First-principles data

monoclinic Mg₂Ag₅In₃ (C2/m, #12) by r²SCAN → absorption cross section per unit volume of a small sphere in water from 400 to 700 nm 10 μm²/μm³, absorption cross section per unit volume of a small sphere in water from 700 to 1350 nm 3.0 μm²/μm³
Sc2Mn3Si (P63/mmc) by r²SCAN → product of resistivity and electron mean free path along the least favourable axis 35.0 ×10⁻¹⁶ Ω m², spin polarization P of the electric current 34 %
monoclinic C₈H₁₂I₂ (C2/c, #15) by r2SCAN+rVV10 → C–H nearest-neighbor distance 1.09 Å, dNN(C–C) 1.34 Å, C–I nearest-neighbor distance 2.15 Å
ZrTiC2 (R-3m) by r²SCAN → shear modulus of elasticity 175 GPa, Young's modulus of elasticity 423 GPa, ν 0.21, volumetric mass density 5.83 g/cm3, bulk modulus (K) 241 GPa, universal anisotropy index (5G_V/GR + KV/KR − 6) 0.00
tetragonal Ba₂Ag₄Sn₃Sb (P-4m2, #115), 119Sn Mössbauer parameters by r²SCAN → average Mössbauer isomer shift (IS) referenced to CaSnO₃ or SnO₂ 2.14 mm/s
rhombohedral Cs₂Pa₃UO₁₂ (R-3m, #166) by r²SCAN → product of resistivity and electron mean free path along the least favourable axis 124 ×10⁻¹⁶ Ω m², spin polarization P of the electric current -88 %
LaCo2GeB (I4mm) by r²SCAN → product of resistivity and electron mean free path along the least favourable axis 24.2 ×10⁻¹⁶ Ω m²
orthorhombic YbNiC₂ (Amm2, #38) by r²SCAN → N_5d(EF) of Yb in states/(eV·Yb atom) 0.27, N_4f(EF) of Yb in states/(eV·Yb atom) 3.84, N_3d(EF) of Ni in states/(eV·Ni atom) 0.33, N_2p(EF) of C in states/(eV·C atom) 0.12